First-principles data

Crystal  Space group  Method  Remark  Result
Y2Ir2In  Immm  r2SCAN, for the best-conducting or the mean polarisation  above a zero of ε1 at 2.24 eV that is too damped to count  energy of the first plasmon for the polarisation of highest conductivity or averaged over polarisations 12.68 eV
Na2SrSnS4  Fmm2  r2SCAN+rVV10  -  static dielectric constant ε0 13.7